Simulation summary

* Hg<sub>2</sub>ZnSTe<sub>2</sub> in I-4m2: Stillinger-Weber (force field) (remark: without LO-TO splitting) highest zone-center phonon frequency 332 cm⁻¹
* Fe<sub>2</sub>Co<sub>2</sub>Ga in R-3m: PBEsol (remark: without LO-TO splitting) highest zone-center phonon frequency 281 cm⁻¹